| Formula | System | Theory | Remark | Result |
|---|---|---|---|---|
| Cl-covered Si(001)-2×1 | reaction SiCl2(g) + Cl* → SiCl3* (insertion in a surface bond) at a surface Ge atom next to Si, 2.36 nm² cell | rev-vdW-DF2//r²SCAN+rVV10 | not checked against measurements | adsorption energy before reaction (negative if bound) -0.30 eV; reaction energy (from the separated reactants to the product) -1.66 eV |
| hydrogen-terminated Si(110) surface | reaction Si2H6(g) + H* → SiH3* + SiH4(g) (exchange with a surface group; the molecule's Si atom gives one of its own H atoms to the leaving group, and takes the surface's) at a surface Si atom, 1.25 nm² cell | HSE06-D3(BJ)//r²SCAN+rVV10 | not checked against measurements | adsorption energy before reaction (negative if bound) -0.33 eV; reaction energy (from the separated reactants to the separated products) -0.30 eV; reaction energy (from the separated reactants to the adsorbed products, before desorption) -0.53 eV; desorption energy of the gaseous product 0.23 eV |